Computed values

formula	case	theory	remark	result
amorphous InGaZnO4	O atom (bonded to 1 In, 2 Ga and 1 Zn; 3.07 Å from the defect) at interstitial H (charge -1; as H on metal; nearest metals In at 1.9 Å, In at 2.2 Å, Ga at 2.6 Å, Ga at 2.6 Å and Zn at 2.8 Å)	LAK on r²SCAN geometries	such values missed their lab check; a learned potential made the glass; usually not the lowest form at this charge	quadrupole coupling C_Q of ¹⁷O -3.35 MHz
amorphous In-Ga-Zn oxide (In:Ga:Zn = 5:1:6)	O atom (bonded to 2 In and 2 Zn; 2.53 Å from the defect) at an O vacancy holding one H (charge +1; as H on metal; the missing O was bonded to 2 In and 2 Zn; nearest metals Zn at 2.0 Å, In at 2.2 Å, Zn at 2.2 Å, In at 2.3 Å and Ga at 3.7 Å)	r2SCAN	such values missed their lab check; a learned potential made the glass; the sign means little, as η is near 1	quadrupole coupling C_Q of ¹⁷O -2.57 MHz; field-gradient asymmetry η 0.92